a-InGaZnO (In:Ga:Zn = 2:1:3), Zn atom (bonded to 4 O at 1.92 to 2.02 Å), quenched, defect-free, sample ID 3 / r2SCAN with semicore states (remark: such values missed their lab check; a learned potential made the glass) / quadrupole coupling C_Q of ⁶⁷Zn: 17.8 MHz
non-crystalline Ga-Zn oxide of metal composition Ga:Zn = 1:2, Zn atom (bonded to 4 O at 1.93 to 2.04 Å), quenched, defect-free, sample ID 5 / LAK on r2SCAN geometries (remark: such values missed their lab check; a learned potential made the glass; the sign means little, as η is near 1) / quadrupole coupling C_Q of ⁶⁷Zn: 14.5 MHz
non-crystalline Ga-Zn oxide of metal composition Ga:Zn = 1:5, Zn atom (bonded to 3 O and 1 H; to 4 O without the defect; 1.74 Å from the defect) at an O vacancy holding two H (charge 0; as two H on metals; the missing O was bonded to 1 Ga and 3 Zn; nearest metals Ga at 1.6 Å, Zn at 2.1 Å, Zn at 2.2 Å, Zn at 3.0 Å and Zn at 3.5 Å) / HSE06 on r2SCAN geometries (remark: such values missed their lab check; a learned potential made the glass; includes a lasting rearrangement of the glass) / quadrupole coupling C_Q of ⁶⁷Zn: -18.0 MHz
non-crystalline In-Zn oxide of metal composition In:Zn = 1:3, Zn atom (bonded to 4 O; 3.82 Å from the defect) at an O vacancy (charge +2; the missing O was bonded to 1 In and 2 Zn; nearest metals Zn at 2.2 Å, In at 2.2 Å, Zn at 2.2 Å, Zn at 2.5 Å and Zn at 2.8 Å) / r2SCAN meta-GGA (remark: such values missed their lab check; a learned potential made the glass) / quadrupole coupling C_Q of ⁶⁷Zn: 15.2 MHz / field-gradient asymmetry η: 0.81